Simulation summary

According to GGA-PBEsol, AlZnAsSe in No. 160 has a softest optical mode frequency at q = 0 (negative if unstable) of 61.39 cm-1, a ⟨ε_∞⟩ of 8.456 and a mean long-wavelength refractive index of 2.908.